[PBEsol] Cl3FrTl (R-3, #148), Ga substituting for Tl (site 1 of 2), 1/6 substitution: theoretical maximum gap around the Fermi energy = 1.073 eV, theoretical gap between the highest occupied and lowest unoccupied levels = 1.073 eV